Simulation summary

Task: estimate the r2SCAN meta-GGA result for Ca3Au3Al8 (C2/m, #12).
Answer: ΔHf -0.52 eV atom⁻¹

Task: estimate the r2SCAN meta-GGA result for K2Se2O7 (C2/c, #15).
Answer: shear modulus of elasticity 13.3 GPa, Young's modulus E 34.1 GPa, Poisson's ratio 0.28, volumetric mass density 3.20 g/cc, bulk modulus under hydrostatic loading 26.2 GPa and universal anisotropy index (5G_V/GR + KV/KR − 6) 0.65

Q: What does r2SCAN+U shifted to the HSE06 gap give for KNiInF6 (P-31c)?
A: The direct-transition absorption onset at α = 1 × 10⁴ cm⁻¹ is 6.40 eV, the calculated absorption threshold measured from the band-gap energy is 0.72 eV, the direct-transition absorption onset at α = 10 × 10⁴ cm⁻¹ is 7.83 eV, the coefficient of direct absorption for 589 nm light is 0.00 per μm and the η_max of an ideal 0.5 μm thick solar cell (direct transitions only) is 0.0 %.

Task: estimate the r2SCAN meta-GGA result for Pt2RhIn (P4/mmm).
Answer: 5d orbital population per Pt atom (occupied states) 8.9, occupied Pt 5d band centre relative to EF -3.30 eV, 4d orbital population per Rh atom (occupied states) 8.3, occupied Rh 4d band centre relative to EF -2.22 eV, 5s orbital population per In atom (occupied states) 1.1 and occupied In 5s band centre relative to EF -6.55 eV